First-principles data

| crystal | symmetry | theory | cell volume per atom [Å^3/atom] |
|---|---|---|---|
| Ru$_{3}$OsGeSi$_{3}$ | #4 | r²SCAN | 13 |